Simulation summary

[GGA-PBEsol] ordered Si0.5Sn0.5(0 0 1) surface in No. 199, H-capped slab of thickness 14.3 Å: calculated E_g = 0.0 eV